First-principles data

r2SCAN+rVV10 gives a surface W atom (bonded to 10 W, and to O of the adsorbate; level with the adsorbate-free surface's top heavy atom; one of 2 alike) beside reacted MoOCl4 (split into Cl2Mo (on W), O (on W) and 2 × Cl (on W)) on bare W(110) slab (at a coverage of 0.88/nm²) (remark: other products may be lower) a smallest bond length d(W–W) of 2.67 Å, a max. W-W bond distance of 3.15 Å and a distance from surface W to the bonded O atom of the adsorbate of 2.05 Å.